DFT results

When the reaction [C4H11N]* + MoCl5 → [C4H11N]·MoCl5 at a full inhibitor layer of butylamine (bound by BuNH2 → C4H11N*; 1.7 per nm²), less one molecule per cell, on a-Si3N4 with 4.3 NH2/nm² and 4.3 NH/nm² (in-plane cell area 1.16 nm²) is calculated with r2SCAN+rVV10 (remark: one patch of a glass that a learned potential made; the slab has a lower form), the reacting Mo-N distance at the transition state is 2.59 Å and the reacting N-Si distance at the transition state is 2.54 Å.

When the reaction [C4H12NSi]* + Mo(C6H6)2 → [C4H12NSi]Mo(C6H6)* + C6H6 at a full inhibitor layer of bis(dimethylamino)dimethylsilane (bound by SiMe2(NMe2)2 + H* → SiC4H12N* + C2H7N; 1.8 per nm²), less one molecule per cell, on amorphous Al2O3 with 7.2 OH/nm² (in-plane cell area 1.11 nm²) is calculated with r2SCAN+rVV10 (remark: an unconfirmed saddle; one patch of a glass that a learned potential made; the slab has a lower form), the reacting Mo-N distance at the transition state is 2.49 Å, the reacting Mo-C distance at the transition state (shortest of 6) is 2.26 Å and the reacting Mo-C distance at the transition state (longest of 6) is 2.79 Å.